{"compound": "single Ti adatom on the Ru(10-10) surface", "method": "transition-state theory on PBEsol", "remark": "the same calculation in r2SCAN+rVV10 missed its lab check on barriers", "rate per path of hopping in the easiest direction (25 °C) [s⁻¹]": 7.8e+10, "rate per path of hopping in the easiest direction (100 °C) [s⁻¹]": 1.7e+11}
{"compound": "single Pt adatom on the Mo(100) surface", "method": "transition-state theory on PBEsol", "remark": "the same calculation in r2SCAN+rVV10 missed its lab check on barriers; a lower route may have been missed", "rate per path of hopping in the easiest direction (25 °C) [s⁻¹]": 5e-06, "rate per path of hopping in the easiest direction (100 °C) [s⁻¹]": 0.018, "rate per path of hopping in the easiest direction (250 °C) [s⁻¹]": 190, "rate per path of hopping in the easiest direction (400 °C) [s⁻¹]": 34000}
{"compound": "a single Zn adatom on bare ZrN(100)", "method": "transition-state theory on rev-vdW-DF2 with r2SCAN+rVV10's prefactor", "remark": "the same calculation in r2SCAN+rVV10 missed its lab check on barriers; the program warned about an electronic state; only a scale, as the barrier is under 3 kT", "rate per path of hopping in the easiest direction (25 °C) [s⁻¹]": 1.3e+11, "rate per path of hopping in the easiest direction (100 °C) [s⁻¹]": 2.3e+11, "rate per path of hopping in the easiest direction (250 °C) [s⁻¹]": 4.3e+11, "rate per path of hopping in the easiest direction (400 °C) [s⁻¹]": 6.1e+11}
{"compound": "a single Ni adatom on Ta(110) under 3% of biaxial compression", "method": "transition-state theory on r2SCAN+rVV10", "remark": "not checked against measurements", "rate per path of hopping in the easiest direction (25 °C) [s⁻¹]": 23000, "rate per path of hopping in the easiest direction (100 °C) [s⁻¹]": 900000, "rate per path of hopping in the easiest direction (250 °C) [s⁻¹]": 5.8e+07, "rate per path of hopping in the easiest direction (400 °C) [s⁻¹]": 5.9e+08}
{"compound": "a single W adatom on Au(111) under 3% of biaxial tension", "method": "transition-state theory on PBEsol with r2SCAN+rVV10's prefactor", "remark": "not checked against measurements; the adatom is metastable, as it's lower once it enters or rearranges the surface", "rate per path of hopping in the easiest direction (25 °C) [s⁻¹]": 1.8e+07, "rate per path of hopping in the easiest direction (100 °C) [s⁻¹]": 2.1e+08, "rate per path of hopping in the easiest direction (250 °C) [s⁻¹]": 3.3e+09, "rate per path of hopping in the easiest direction (400 °C) [s⁻¹]": 1.5e+10}
{"compound": "single C adatom on bare CoSi2(111), ending in a Si-Co-Si trilayer", "method": "transition-state theory on r2SCAN+rVV10", "remark": "this method missed its lab check on barriers", "rate per path of hopping in the easiest direction (25 °C) [s⁻¹]": 220, "rate per path of hopping in the easiest direction (100 °C) [s⁻¹]": 30000, "rate per path of hopping in the easiest direction (250 °C) [s⁻¹]": 8.2e+06, "rate per path of hopping in the easiest direction (400 °C) [s⁻¹]": 1.8e+08}
{"compound": "single Pb adatom on the Al(111) surface", "method": "transition-state theory on r2SCAN+rVV10", "remark": "this method missed its lab check on barriers; only a scale, as the barrier is under 3 kT", "rate per path of hopping in the easiest direction (25 °C) [s⁻¹]": 2.6e+11, "rate per path of hopping in the easiest direction (100 °C) [s⁻¹]": 3.4e+11, "rate per path of hopping in the easiest direction (250 °C) [s⁻¹]": 4.5e+11, "rate per path of hopping in the easiest direction (400 °C) [s⁻¹]": 5.2e+11}
{"compound": "single Cr adatom on the Ag(111) surface", "method": "transition-state theory on RPBE with r2SCAN+rVV10's prefactor", "remark": "the same calculation in r2SCAN+rVV10 missed its lab check on barriers; only a scale, as the barrier is under 3 kT", "rate per path of hopping in the easiest direction (25 °C) [s⁻¹]": 4.1e+11, "rate per path of hopping in the easiest direction (100 °C) [s⁻¹]": 5.4e+11, "rate per path of hopping in the easiest direction (250 °C) [s⁻¹]": 7.4e+11, "rate per path of hopping in the easiest direction (400 °C) [s⁻¹]": 8.8e+11}
{"compound": "one P adatom on a bare (010)-oriented NiSi surface (Pnma cell with its shortest axis along b)", "method": "transition-state theory on RPBE with r2SCAN+rVV10's prefactor", "remark": "the same calculation in r2SCAN+rVV10 missed its lab check on barriers; probably depends on the cell's size; the thin slab distorts; the surface is metastable, as it has a lower form", "rate per path of hopping in the easiest direction (25 °C) [s⁻¹]": 3.3, "rate per path of hopping in the easiest direction (100 °C) [s⁻¹]": 980, "rate per path of hopping in the easiest direction (250 °C) [s⁻¹]": 650000, "rate per path of hopping in the easiest direction (400 °C) [s⁻¹]": 2.4e+07}
{"compound": "a single Ge adatom on bare GaN(10-10)", "method": "transition-state theory on PBEsol with r2SCAN+rVV10's prefactor", "remark": "the same calculation in r2SCAN+rVV10 missed its lab check on barriers; the adatom is metastable, as it's lower once it enters or rearranges the surface", "rate per path of hopping in the easiest direction (25 °C) [s⁻¹]": 31000, "rate per path of hopping in the easiest direction (100 °C) [s⁻¹]": 1.3e+06, "rate per path of hopping in the easiest direction (250 °C) [s⁻¹]": 9.7e+07, "rate per path of hopping in the easiest direction (400 °C) [s⁻¹]": 1.1e+09}
{"compound": "single Ni adatom on the Pt(111) surface", "method": "transition-state theory on PBEsol with r2SCAN+rVV10's prefactor", "remark": "the same calculation in r2SCAN+rVV10 missed its lab check on barriers", "rate per path of hopping in the easiest direction (25 °C) [s⁻¹]": 1.7e+08, "rate per path of hopping in the easiest direction (100 °C) [s⁻¹]": 1.2e+09, "rate per path of hopping in the easiest direction (250 °C) [s⁻¹]": 1.2e+10, "rate per path of hopping in the easiest direction (400 °C) [s⁻¹]": 4e+10}
{"compound": "lone In adatom on TiN(111) with O filling all the sites that the next N layer would occupy", "method": "transition-state theory on rev-vdW-DF2 with r2SCAN+rVV10's prefactor", "remark": "the same calculation in r2SCAN+rVV10 missed its lab check on barriers; an idealized termination; only a scale, as the barrier is under 3 kT", "rate per path of hopping in the easiest direction (25 °C) [s⁻¹]": 2.1e+11, "rate per path of hopping in the easiest direction (100 °C) [s⁻¹]": 2.9e+11, "rate per path of hopping in the easiest direction (250 °C) [s⁻¹]": 4.2e+11, "rate per path of hopping in the easiest direction (400 °C) [s⁻¹]": 5.2e+11}
{"compound": "Ag/Ti(0001) (single adatom, 3% biaxial compression)", "method": "transition-state theory on RPBE", "remark": "not checked against measurements; a barrier under about 0.01 eV isn't resolved; the program warned about an electronic state; the clean slab's structure differs between functionals; the prefactor is assumed, and may be tenfold off; only a scale, as the barrier is under 3 kT", "rate per path of hopping in the easiest direction (25 °C) [s⁻¹]": 5.1e+12, "rate per path of hopping in the easiest direction (100 °C) [s⁻¹]": 6.7e+12, "rate per path of hopping in the easiest direction (250 °C) [s⁻¹]": 9.8e+12, "rate per path of hopping in the easiest direction (400 °C) [s⁻¹]": 1.3e+13}
{"compound": "Ni/1T-SnS2 monolayer (single adatom)", "method": "transition-state theory on HSE06//r2SCAN+rVV10 with r2SCAN+rVV10's prefactor", "remark": "the same calculation in r2SCAN+rVV10 missed its lab check on barriers; the program warned about an electronic state; may depend on the cell and k-mesh; assumes that the spin changes freely along the path", "rate per path of hopping in the easiest direction (25 °C) [s⁻¹]": 2.2e-07, "rate per path of hopping in the easiest direction (100 °C) [s⁻¹]": 0.0020, "rate per path of hopping in the easiest direction (250 °C) [s⁻¹]": 65, "rate per path of hopping in the easiest direction (400 °C) [s⁻¹]": 21000}
{"compound": "isolated Ge adatom on the bare AlN(10-10) surface", "method": "transition-state theory on HSE06//r2SCAN+rVV10 with r2SCAN+rVV10's prefactor", "remark": "the same calculation in r2SCAN+rVV10 missed its lab check on barriers; assumes that the spin changes freely along the path", "rate per path of hopping in the easiest direction (25 °C) [s⁻¹]": 1.1e+10, "rate per path of hopping in the easiest direction (100 °C) [s⁻¹]": 3.4e+10, "rate per path of hopping in the easiest direction (250 °C) [s⁻¹]": 1.2e+11}